DFT results

Calculations on Pnma YF3(010) on I4/mmm Ca4As2O(001) with r²SCAN+rVV10 yield a work of separation of 0.468 J/m², a shortest distance across of 2.32 Å and an interface dipole of 0.339 eV.

Calculations on the Pbam Ca$_2$SnO$_4$(101)/P2$_1$2$_1$2$_1$ Ag$_2$GeO$_3$(001) interface with r²SCAN+rVV10 yield a work of separation of 1.47 J/m², a shortest distance across of 2.15 Å and an interface dipole of -1.75 eV.